DFT results

Q: What does rev-vdW-DF2 give for orthorhombic Hg2CdBr6 (space group C222, orthorhombic)?
A: The mass per unit volume is 5.50 g/cc.

Task: estimate the r²SCAN result for orthorhombic KCl3 (space group Pbca, orthorhombic).
Answer: r2SCAN high-frequency relative permittivity 3.01

Q: What does r²SCAN give for GdY(PO4)2 (space group I-4m2) (remark: the magnetic order is undecided)?
A: The site magnetic moment (max.) is 6.88 Bohr magnetons, the J_s is 0.56 T and the ferromagnetic stabilization energy relative to the lowest competing magnetic order is 0.0 meV per magnetic atom.

Task: estimate the r2SCAN+rVV10 with independent particles and G0W0's gap, at 589 nm result for rhombohedral LiGeBr3 (space group R-3, rhombohedral) (gap: G0W0, wavelength: 589, thickness: 500).
Answer: refractive index n at 589 nm (below the direct band gap) 2.18 and refractive-index anisotropy Δn at 589 nm (when below the direct energy gap) 0.004

Task: estimate the PBE result for SrYSn6 (space group P4/mmm) (wavelength: 633, thickness: 10).
Answer: smallest eigenvalue of the plasma frequency tensor 5.84 eV, reflectivity R(λ = 633 nm) 79 %, plasmonic quality factor −ε_1/ε_2 at 633 nm 1.24, L* colour parameter 90, CIELAB red–green component 1 and b* 4

Task: estimate the r²SCAN result for rhombohedral Rh3Pt7H2 (space group R-3m, rhombohedral) (remark: the magnetic order is undecided).
Answer: site magnetic moment (max.) 0.70 Bohr magnetons, J_s 0.33 T, abs((N_↑ − N_↓)/(N_↑ + N_↓)) at E_F 10 % and ferromagnetic stabilization energy relative to the lowest competing magnetic order 0.0 meV per magnetic atom

Q: What does r2SCAN+D4 give for AuSbS (space group Pca21)?
A: The magnetic moment is 0.00 μ_B/atom.

Q: What does the Wannier-Mott model (on r2SCAN's masses and permittivity) give for trigonal LiGe2S (space group P-3m1, trigonal)?
A: The exciton radius in the hydrogenic Wannier-Mott model is 248.0 Å and the Wannier-Mott exciton binding energy is 0.003 eV.

Task: estimate the r²SCAN result for hexagonal BaReH9 (space group P6_3/mmc, hexagonal).
Answer: mean atomic volume 10.3 Å³/atom

Task: estimate the r2SCAN+rVV10 result for orthorhombic TlI.
Answer: largest principal effective mass of holes 1.97 m_0, energy separation to the next band at the valence band maximum 0.31 eV, smallest splitting between the lowest and next conduction bands near the conduction band minimum 0.31 eV and closest approach in energy of the top valence band to the next lower band around the VBM 0.00 eV

Task: estimate the phonons alone in r2SCAN, at 300 K result for orthorhombic ScMoB3 (space group Cmcm, orthorhombic).
Answer: electron λ_mfp (300 K, r2SCAN) 10.9 nm

Q: What does PBEsol give for tetragonal MgPd2Cd2 (space group I4/mmm, tetragonal)?
A: The mean atomic volume is 16.9 Å³/atom.